r2SCAN on r2SCAN+rVV10 geometries gives a surface Cu atom (bonded to 8 Cu, and to Zn of the adsorbate; level with the adsorbate-free surface's top heavy atom; one of 4 alike) beside the adsorbed product of the step ZnEt2 → ZnEt* + Et* on clean Cu(100) surface (0.99 nm⁻² coverage) (remark: the product may have lower forms) a ground-state QTAIM charge of Cu of -0.05 e and a q_Bader(Cu) with the core hole (hole charge included) of 0.42 e.